DFT results

| formula | case | theory | remark | result |
|---|---|---|---|---|
| F/H-terminated AlN(10-10) (one F per surface Al, one H per surface N) | etch step *NH + HCl(g) → Cl (on 1 Al) + *NH-H (HCl splitting its H-Cl bond), 0.93 nm² cell | r²SCAN+rVV10 | charges from the smooth valence density | Bader charge of the reacting Al atom at the transition state 2.45 e; Bader charge of the reacting N atom at the transition state -1.95 e; Bader charge of the reacting Cl atom at the transition state -0.67 e; Bader charge of the reacting H atom at the transition state 0.46 e |
| amorphous SiO2 with 4.1 OH per nm² | reaction O-H* + O-Al(OiPr)2* → (O)2Al(OiPr)* + iPrOH (later ligand exchange; following O-H* + Al(OiPr)3 → O-Al(OiPr)2* + iPrOH; the grafted Al is bonded to one O and one OH of the surface), 1.45 nm² cell | r²SCAN+rVV10 | one patch of a glass that a learned potential made; charges from the smooth valence density | Bader charge of the reacting Al atom at the transition state 2.48 e |
| α-AlF3(01-12) (CN = 5 site) | ligand transfer F* + B(CH3)3 → CH3* + BF(CH3)2, which hands CH3 to a top Al atom (originally bonded to 5 F), 1.92 nm² cell | r²SCAN+rVV10 | - | Bader charge of the reacting Al atom at the transition state 2.61 e; Bader charge of the reacting F atom at the transition state -0.88 e; Bader charge of the reacting B atom at the transition state 2.04 e; Bader charge of the reacting C atom at the transition state -0.71 e |